DFT results

Formula  Symmetry  System  Method  Result
BaPbBi$_4$Nb$_4$O$_{18}$  Amm2, No. 38  -  HSE06  theoretical least direct gap 3.42 eV
In$_8$SbAs$_7$  F$\bar{4}$3m, No. 216  -  r2SCAN  theoretical band gap 0.00 eV
MgCd$_2$S$_3$  Cmc2$_1$, No. 36  -  a fit to the RPA's screening (on r²SCAN's bands)  inverse range of the screening 1.22 Å⁻¹
SrPt2As2  P21/c  (10-1) surface  r2SCAN  work function 4.11 eV
Hg$_8$Zn$_3$MnSe$_{12}$  P1, No. 1  -  r²SCAN+rVV10  largest atomic moment 4.23 μB; magnetisation 0.00 T; lead of parallel spins over the best other order -4 meV per magnetic atom
monoclinic Gd$_2$MoO$_6$  -  -  r²SCAN+U+rVV10  shear modulus 57 GPa; Young's modulus 148 GPa
Li$_2$PtSn$_2$  I4$_1$/amd, No. 141  -  r²SCAN+rVV10  volume 19.4 Å³ per atom
FeIrAl2  P4/mmm  -  r2SCAN  volume 13.0 Å³ per atom
TiMoAl$_6$  P4/mmm, No. 123  (112) slab  RPA, on RPBE's structures  adsorption energy of CO in the RPA -1.52 eV
CsRbSe  P4/nmm  -  r²SCAN+rVV10  magnetic moment 0.00 μB per atom
La$_3$Co$_4$Si$_4$  Immm, No. 71  -  r2SCAN  shear modulus 43 GPa; Young's modulus 112 GPa
anti-CdI2-type Ti$_2$O  P$\bar{3}$m1, No. 164  -  r2SCAN  formation energy -1.98 eV per atom
Fe$_3$Rh$_4$Si  I4/mmm, No. 139  -  r2SCAN  magnetic moment 1.57 μB per atom
Dy$_3$Se$_4$  I$\bar{4}$3d, No. 220  -  r2SCAN  formation energy -2.05 eV per atom
SrRu$_2$Ge$_2$B  P4/mmm, No. 123  (001) slab  r2SCAN  work function 1.92 eV
CrRhAs  P$\bar{6}$2m, No. 189  -  r2SCAN  formation energy -0.43 eV per atom